We ran RPBE//r²SCAN+rVV10 on the reaction SiH2Cl2(g) → SiHCl2* + H* (dissociative adsorption) at the two atoms of one dimer (bare Ge and bare Ge) on adsorbate-free Ge(001)-(2×1) strained biaxially by +1.5% in the surface plane (2.64 nm² surface cell) (remark: r2SCAN+rVV10 missed its lab check on barriers) and found that its ΔE‡ (from the adsorbed state) is 0.29 eV, its relative energy of the transition state (zero = separated reactants) is 0.68 eV, its activation energy of the reverse reaction is 1.52 eV and its overall energy barrier (largest rise from any state to a later one) is 0.68 eV.

We ran ωB97X-D3(BJ) on the vapor-phase conversion of HfI₄ and BH₃ into HfHI₃ and BH₂I by exchange of ligands and found that its ΔrS(298 K, 1 bar) is 37.6 J/(mol K) and its vibrational zero-point term in ΔrH is -1.0 kJ mol⁻¹.

We ran transition-state theory on optB88-vdW//r²SCAN+rVV10 (no better than guessing on published processes) on the initial uptake of tricarbonyl(trimethylenemethane)ruthenium with no inhibitor on bare NiSi(010), in the setting Pnma, whose b is the shortest axis versus amorphous SiO2 with 4.1 OH per nm² (precursor at 10 Pa) (remark: r2SCAN+rVV10 missed its lab check on sticking probabilities; first steps on ideal surfaces, not a film's selectivity; one patch of a glass that a learned potential made; the reference surface relaxed to a lower form; the slab has a lower form; this approach missed its lab check on selectivity; uptake on NiSi(010) may be too high) and found that its log₁₀(r(NiSi(010))/r(SiO₂)), T = 150 °C is 4.6.

We ran PBEsol ΔSCF on r²SCAN+rVV10 geometries on a surface Hf atom (bonded to 6 O, and to O of the adsorbate; 1.5 Å below the adsorbate-free surface's top heavy atom) beside intact adsorbed Hf(MeCp)2Me(OMe) on monoclinic HfO₂(1̄11) hydroxylated to 2.3 bridged and 2.3 terminal OH groups/nm² (at a coverage of 0.76/nm²) (remark: its lab check passed, but had no case like this; its calibration, in a metal, may not carry over; less sure for a transition metal in a compound) and found that its hafnium 4f7/2 ionisation energy referred to the adsorbate-free surface's vacuum level after calibration against a single measured line is 21.04 eV.

We ran r²SCAN on the 28 In atoms in amorphous indium gallium zinc oxide with an atomic ratio of In:Ga:Zn = 2:2:1 (pristine, quenched model 2) (remark: such values missed their lab check, which had only other elements; a learned potential made the glass) and found that its avg. ¹¹⁵In QCC magnitude (C_Q, all sites) is 207 MHz, its mean abs(C_Q) of ¹¹⁵In (14 sites, In–O CN = 5) is 212 MHz and its mean abs(C_Q) of ¹¹⁵In (11 sites, In–O CN = 6) is 190 MHz.

When the N dopant at the O site of amorphous In-Zn-O with cation ratio In:Zn = 1:2 (EF = EC, with ½N₂ and ½O₂ as reference states) is calculated with DD-PBE0 (remark: a learned potential made the glass; not checked against measurements, and a related check on crystals missed; a single hole may be bound too weakly), the SD of E_form over sites (charge state 0) is 0.18 eV.

We ran HSE06 on r²SCAN+rVV10 geometries on a free-standing (001) film of 6 cation layers cut from polar orthorhombic (Pca21) ZrO2 (polar axis c, at -3% biaxial strain, with 1 × (OH⁻ added on the positive face and H⁺ added on the negative face) per 25 Å² cell) (remark: not checked against measurements; sensitive to the arrangement of H; the k-mesh can miss a band edge) and found that its ionization potential E_vac − E_VBM at the positively polarized surface is 6.75 eV, its ionization energy (IE) at the face with negative polarization charge is 7.45 eV, its electron affinity E_vac − EC on the side with positive bound polarization charge is 2.49 eV, its electron affinity (EA) on the face with negative polarisation charge is 3.19 eV and its theoretical VBM–CBM gap (counting any surface states) is 4.26 eV.

We ran PW6B95-D3(BJ)//ωB97X-D3(BJ) on the gas-phase protolysis Mo(CH2CHCH2)Cp(CO)2 + HI → Mo(CH2CHCH2)I(CO)2 + CpH (remark: the same calculation in ωB97M-V missed its lab check on transition metals' reaction enthalpies) and found that its ΔH_rxn at 298 K is 102.7 kJ mol⁻¹.

When wurtzite AlN with Lu on 16.7% of the cation sites ((0001) film at -2% biaxial strain, one quasi-random Al40Lu8N48 cell, uniform polarization reversal through the layered hexagonal structure) is calculated with r²SCAN+rVV10 (remark: this method missed its lab check; real films switch at far lower fields), the intrinsic switching field from the maximum slope of the energy path, forward is 42.5 MV/cm and the backward-switching intrinsic Ec, from the steepest gradient of the energy–polarization path is 42.2 MV/cm.

When NiAl (CsCl prototype), Σ5 (310)[001] symmetric tilt GB, Si on Al site (one solute per 0.78 nm² of GB, occupying the most loosely packed Al site) is calculated with r²SCAN (remark: not checked against measurements), the segregation energy relative to a substitutional site in bulk NiAl (negative = favorable segregation) is 0.25 eV.

When an O atom (bonded to 1 In and 2 Ga; 3.54 Å from the defect) at an O vacancy holding one H (charge +1; as H on metal; the missing O was bonded to 1 In and 2 Zn; nearest metals In at 1.9 Å, Zn at 2.2 Å, Zn at 2.3 Å, Zn at 3.3 Å and In at 4.1 Å) in InGaZnO₄ (amorphous, low density, 5.24 g/cm³) is calculated with r²SCAN (remark: such values missed their lab check; a learned potential made the glass; includes a lasting rearrangement of the glass), the ¹⁷O quadrupole coupling C_Q (eQV_zz/h) is 6.07 MHz and the η (EFG) is 0.14.

When an N atom (bonded to 6 Ti at 1.97 to 2.55 Å; 2.2 Å from the defect's centre; 1.9 Å into the electrode from the electrode's outer plane) at interstitial O (3.2 Å into the electrode from the electrode's outer plane) in a stack of sandwich of non-crystalline Al₂O₃ between TiN(001) slabs (oxygen content raised by 5.2 atoms per nm²) is calculated with PBEsol ΔSCF on r²SCAN geometries (remark: atoms' shifts narrowly missed their lab check; one small model of the interface; the stack has a lower, rebuilt form), the N 1s CEBE (zero at EF, scale calibrated to one measured line) is 396.66 eV, the ΔBE of N 1s (reference: mean line inside the electrode, defect absent) is -0.84 eV, the N 1s initial-state shift with respect to the average binding energy in the electrode interior of the defect-free stack is -0.59 eV and the screening contribution to the N 1s binding-energy shift, referenced to the average inside the electrode of the defect-free stack is -0.25 eV.

When the gas-phase reaction ZnCl(dmp) → ZnCl + dmp (dmp: 3-dimethylaminopropyl) is calculated with PBE0-D3(BJ), the Zn-C internuclear distance to the outgoing ligand in the undissociated reactant is 1.952 angstrom, the Zn-N internuclear distance to the outgoing ligand in the undissociated reactant is 2.231 angstrom, the total Wiberg-Mayer bond order to the dissociating ligand is 0.69, the net Bader charge on the leaving group in the reactant is -0.30 e and the vertical bond dissociation energy, electronic energy only is 388 kJ mol⁻¹.

We ran r²SCAN on t-phase Hf₀.₅Zr₀.₅O₂ (space group P42/nmc) with 6.25 cation% La and 6.25 cation% Ta (polar-phase (001) in-plane lattice, ε∥ = 0%, this phase in its lowest-energy epitaxial orientation, single quasirandom Hf₁₄Zr₁₄La₂Ta₂O₆₄ supercell) (remark: not checked against measurements; the tetragonal cell is distorted, and is tetragonal only on average; the atoms moved further after the cell was relaxed, which leaves some stress) and found that its ε∞ (mean) is 4.86.

When P_Al in B3 aluminum arsenide is calculated with HSE, the nearest-neighbour P–As distance, charge state +2 is 2.39 angstrom, the distance of the P atom from the lattice site, charge +2 is 0.02 angstrom, the nearest-neighbour P–As distance, charge state +1 is 2.41 angstrom, the distance of the P atom from the lattice site, charge +1 is 0.03 angstrom, the nearest-neighbour P–As distance, charge state 0 is 2.43 angstrom and the distance of the P atom from the lattice site, charge 0 is 0.13 angstrom.

We ran transition-state theory on HSE06-D3(BJ)//r²SCAN+rVV10 on HfCl4 adsorbed on a full inhibitor layer of (dimethylamino)trimethylsilane (bound by SiMe3(NMe2) + H* → SiC3H9* + C2H7N; 0.7 per nm²) on methylated amorphous SiO₂ as a model for SiOCH, with 2.8 Si–CH₃ nm⁻² and 1.4 OH nm⁻² (1.45 nm² supercell, gas pressure 10 Pa) (remark: not checked against measurements; one patch of a glass that a learned potential made; the slab may have a lower form; with estimated vibrations) and found that its log10(equilibrium coverage) of the molecularly adsorbed species at 250 °C, as a fraction of sites and with reactions neglected is -7.4.

We ran r²SCAN+rVV10 on rescaled rev-vdW-DF2 geometries on Mg-doped Ir(100) (one substitutional Mg in the topmost layer) (remark: the same calculation in rev-vdW-DF2 missed its lab check on pure metals; the real surface reconstructs, unlike this one) and found that its E_f(Mg_Ir) with respect to solid Mg and Ir is -1.72 eV and its segregation energy ΔE_seg referenced to a like site 3.8 Å beneath the surface (negative values favour this site) is -1.04 eV.

We ran rev-vdW-DF2//r²SCAN+rVV10 on the ligand transfer F* + SiCl4 → Cl* + SiFCl3, which hands Cl to the added Al atom (originally bonded to 5 F; already with 2 Cl in place of as many F) on alpha-AlF₃ (011̄2) slab with one surplus AlF₃ formula unit on the surface (1.92 nm² surface cell) (remark: not checked against measurements; other bonds change too; the product has a lower form) and found that its energy of reaction between the separated reactants and the separated products is 0.52 eV and its energy to desorb the gaseous product is 1.06 eV.

We ran r²SCAN+rVV10 on a shorted FeCAP made of (001)-oriented Pca21 ZrO₂ and (111)-oriented, titanium-terminated TiN electrodes (8 cation monolayers, rocksalt TiN epitaxially strained to the ferroelectric, atomically sharp interfaces, monodomain, P referenced to the Fm-3m fluorite phase) (remark: not checked against measurements) and found that its εzz at the film center (relative to bulk at the same in-plane lattice) is 0.2 % and its average out-of-plane polar off-centering of cations relative to anions in the bulk is 0.29 angstrom.

We ran PBE0-D3(BJ) on the gas-phase reaction Ag(dmap) + H2O → Ag(OH) + Hdmap (dmap: 1-dimethylamino-2-propoxo) (remark: not checked against measurements) and found that its enthalpy of reaction at 298 K is 35.0 kJ mol⁻¹ and its ΔS_rxn at 298 K and 1 bar is 24 J/(mol K).

We ran r²SCAN on one additional Cl atom incorporated in an amorphous TaN matrix (in one cell, at the highest saddle of the easiest endless path, with nearby atoms Ta 2.36, Ta 2.38, N 2.44, Ta 2.44, N 2.50, N 2.57, N 2.64, N 2.68, Ta 2.69 Å away) (remark: a learned potential made the glass; no mode is imaginary here, as the unstable one also moves the host) and found that its Cl vib. freq. (lowest of 3, fixed host) is 302 1/cm, its second-highest of the three vibrational frequencies of Cl in the frozen host is 386 1/cm and its Cl vib. freq. (highest of 3, fixed host) is 423 1/cm.

When SrPdSn₃ [I4mm] (crystal structure from r2SCAN) is calculated with LAK + Boltzmann transport with a constant relaxation time (remark: the same calculation in r2SCAN missed its lab check on Hall coefficients for a constant mean free path; a component's sign depends on the scattering that is assumed), the ordinary RH at 295 K (H ∥ a, low-field limit, negative if electron-like) is 3.33 ×10⁻¹⁰ m³/C, the low-field ordinary Hall coeff. (295 K, B ∥ c, n-type negative) is 5.36 ×10⁻¹⁰ m³/C and the orientation-averaged normal Hall coefficient at 295 K (low field, negative for n-type conduction) is 4.00 ×10⁻¹⁰ m³/C.

When TiO₂ in the rutile structure with Ge occupying 1 of the Ti sites in 8 formula units (monodomain epitaxial (001) film, misfit strain 0%, C2/m symmetry, a ≤ b in the ideal rutile setting, at 0 K and constant strain) is calculated with GGA-PBEsol (remark: the same calculation in r2SCAN+rVV10 missed its lab check; undoped rutile TiO2 comes out much too soft), the orientationally averaged static dielectric constant is 161, the static relative permittivity along the film normal is 202, the static εr (E ∥ a) is 141, the static permittivity in the b direction is 141 and the static dielectric constant along c is 202.

We ran r²SCAN+rVV10 with HSE06 band edges on Niᵢ in 2H-tungsten diselenide (remark: a lower state may be missing; a further charge may be stable) and found that its maximum stable charge state, q_max is 1 e and its lowest value of q among the stable charge states is 0.00 e.